Simulation summary

tetragonal ZrGa3(100) slab in I4/mmm, #139, film thickness 9.7 Å / PBEsol / electronic density of states near the Fermi level (within about 0.2 eV): 0.597 states/eV per atom
tetragonal Mo5As4 in I4/m, #87 / PBE / electronic density of states near the Fermi level (within about 0.2 eV): 0.471 states/eV per atom
CaMg, (11-20) film, roughly 7 Å in thickness, a {110} face of the cubic parent, outermost calcium substituted with strontium / PBE / electronic density of states near the Fermi level (within about 0.2 eV): 1.011 states/eV per atom
MgCd, (110) film, thickness ≈ 8 Å, Pb substituted for the outermost Cd / r²SCAN+D3(BJ) / electronic density of states near the Fermi level (within about 0.2 eV): 0.311 states/eV per atom
tetragonal PtNiAl2(100) slab in I4/mmm, #139, film thickness 4.1 Å / r2SCAN / electronic density of states near the Fermi level (within about 0.2 eV): 0.530 states/eV per atom
Zr2Ni in I4/mcm, (101) surface, 8.0 Å film / PBEsol / electronic density of states near the Fermi level (within about 0.2 eV): 1.228 states/eV per atom
tetragonal Ni2CuZn3(110) slab in P4/mmm, #123, film thickness 7.6 Å / PBEsol (remark: doubtful) / electronic density of states near the Fermi level (within about 0.2 eV): 0.375 states/eV per atom
tetragonal LuNi2B2C(100) slab in I4/mmm, #139, film thickness 3.4 Å / PBEsol / electronic density of states near the Fermi level (within about 0.2 eV): 0.509 states/eV per atom
monoclinic TiTaGe2Si2(100) slab in C2, #5, film thickness 4.3 Å / PBE / electronic density of states near the Fermi level (within about 0.2 eV): 0.429 states/eV per atom
TiSi2, (001) film, thickness ≈ 7 Å, W substituted for the outermost Si / PBEsol / electronic density of states near the Fermi level (within about 0.2 eV): 0.710 states/eV per atom
B1 ZrC(001) slab, film thickness 9.4 Å / PBEsol / electronic density of states near the Fermi level (within about 0.2 eV): 0.184 states/eV per atom
trigonal CuZnO2(11-20) slab in P3m1, #156, film thickness 6.4 Å / PBE+U / electronic density of states near the Fermi level (within about 0.2 eV): 0.409 states/eV per atom
HfTa2Ge2Si4 in C222, (001) surface, 20.1 Å film / optB86b-vdW / electronic density of states near the Fermi level (within about 0.2 eV): 0.432 states/eV per atom
HfTiN2 in P-6m2, (11-20) surface, 4.5 Å film / PBEsol / electronic density of states near the Fermi level (within about 0.2 eV): 0.671 states/eV per atom
orthorhombic Hf2NbN3(001) slab in Immm, #71, film thickness 14.2 Å / PBEsol / electronic density of states near the Fermi level (within about 0.2 eV): 0.439 states/eV per atom
orthorhombic NbMo(010) slab in Cmmm, #65, film thickness 13.8 Å / PBE / electronic density of states near the Fermi level (within about 0.2 eV): 0.829 states/eV per atom